formula; case; method; remark; ΔE_overall per atom removed [eV]
HfF4(100) with an extra HfF4 formula unit; reaction Hf* + 4 F* + 4 Zn(C2H5)2(g) → Hf(C2H5)4(g) + 4 ZnF(C2H5)(g) at the added Hf atom (originally bonded to 6 F), 1.52 nm² surface cell; HSE06-D3(BJ)//r²SCAN+rVV10; r2SCAN+rVV10 missed its lab check on which materials etch; 6.50
bixbyite-structure Y2O3(111) fluorinated to 3.1 F per nm²; reaction Y* + 3 F* + 2 H2(g) → Y vacancy + YH2F(g) + 2 HF(g) at a top Y atom (originally bonded to 3 O and 3 F), 1.94 nm² surface cell; RPBE//r²SCAN+rVV10; r2SCAN+rVV10 missed its lab check on which materials etch; 10.75
β-ZrF4(100) with one added ZrF4 unit; reaction Zr* + 4 F* + HI(g) → ZrF3I(g) + HF(g) at the added Zr atom (originally bonded to 6 F), 1.54 nm² cell; HSE06-D3(BJ)//r²SCAN+rVV10; r2SCAN+rVV10 missed its lab check on which materials etch; 1.87